Calculated properties

With LAK on r²SCAN geometries, we obtain for an O atom (bonded to 1 In, 2 Ga and 1 Zn; 3.14 Å from the defect) at an O vacancy (charge 0; the missing O was bonded to 1 In, 2 Ga and 1 Zn; nearest metals In at 1.4 Å, Ga at 1.8 Å, Zn at 2.5 Å, Ga at 2.5 Å and Ga at 3.5 Å) in amorphous In-Ga-Zn-O (In:Ga:Zn = 1:2:1) (remark: such values missed their lab check; a learned potential made the glass) a C_Q (e²qQ/h) of ¹⁷O of -1.36 MHz.
With HSE06 on r²SCAN geometries, we obtain for an O atom (bonded to 1 In and 3 Zn at 1.94 to 2.10 Å) in amorphous In-Ga-Zn oxide (In:Ga:Zn = 1:1:2) (defect-free, quenched sample 1) (remark: such values missed their lab check; a learned potential made the glass) a C_Q (e²qQ/h) of ¹⁷O of 2.04 MHz.